AlB2-type yttrium diboride | DFT-PBEsol | formation energy -0.6 eV/atom
NaTaAs$_{2}$ (R-3m) | DFT-PBEsol (remark: doubtful: it relaxed to a cell whose proportions differ from the given one's by over 8%) | formation energy -0.4 eV/atom
NbIr (P4/mmm) | DFT-PBEsol | formation energy -0.5 eV/atom
Ti3Sb (P63/mmc) | r²SCAN+SOC (remark: doubtful: it includes the strain energy of another functional's geometry) | formation energy -0.4 eV/atom